WMnRh2 (P4/mmm) was studied in DFT-r2SCAN, where its number of electrons in occupied 5d states per W atom equals 4.8, its mean energy of the filled tungsten 5d states measured from the Fermi level equals -3.26 eV, its number of electrons in occupied 3d states per Mn atom equals 5.6, its mean energy of the filled manganese 3d states measured from the Fermi level equals -2.67 eV, its number of electrons in occupied 4d states per Rh atom equals 8.3 and its mean energy of the filled rhodium 4d states measured from the Fermi level equals -3.20 eV.
Y7Ir2Se2 (Imm2) was studied in DFT-r2SCAN, where its elastic stiffness C44 equals 28.9 GPa, its elastic stiffness C55 equals 45.0 GPa and its elastic stiffness C66 equals 45.6 GPa.
Within DFT-r2SCAN, Sr2Mn2CuAs2O2 (I-4m2) is found to have a heat of formation of -1.60 eV/atom.
Within DFT-r2SCAN, Rh2HfGe (I4/mmm) is found to have a heat of formation of -0.84 eV/atom.
Within r2SCAN+rVV10, CsPtS2 (Cmcm) is found to have a hole mass parallel to the c-axis of 0.34 mₑ, a hole mass along the a-axis of 9.6 mₑ and a hole effective mass along b of 12 mₑ.
VPd14Al (P4/mmm) was studied in DFT-r2SCAN, where its average vanadium spin moment with its induced spin polarisation included equals 1.1 μ_B.
Within DFT-r2SCAN, Mo2IrPd (Pmm2) is found to have a real part of the dielectric function at 633 nm of 8.2 and an imaginary part of the relative permittivity at 633 nm of 32.
Ag2MnSnTe4 (I-42m) was studied in r2SCAN+rVV10, where its number of electrons in occupied 5p states per Sn atom equals 2.2, its number of electrons in occupied 5s states per Te atom equals 1.8, its centre of gravity of the occupied Te 5s states with respect to the top of the valence band equals -11.36 eV, its number of electrons in occupied 5p states per Te atom equals 4.6 and its centre of gravity of the occupied Te 5p states with respect to the top of the valence band equals -2.71 eV.
Lu3TaO7 (P-1) was studied in GW (G0W0@r2SCAN), where its calculated energy gap equals 5.74 eV.
Within DFT-r2SCAN, ScPt2Zn2Ga2 (R-3m) is found to have a hyperbolic spectral bandwidth Δ(ħω) of 0.00 eV and an avg. Im ε_inter for λ from 800 to 2500 nm of 31.
Ni6Cu5In (P2/m) was studied in DFT-r2SCAN, where its Ni 3d partial density of states at the Fermi level per eV per Ni atom equals 0.91, its Cu 3d partial density of states at the Fermi level per eV per Cu atom equals 0.21, its In 5s partial density of states at the Fermi level per eV per In atom equals 0.096 and its In 5p partial density of states at the Fermi level per eV per In atom equals 0.20.
MoMnB2 (Amm2) was studied in DFT-r2SCAN, where its real part of the dielectric function at 633 nm equals 5.8 and its imaginary part of the relative permittivity at 633 nm equals 30.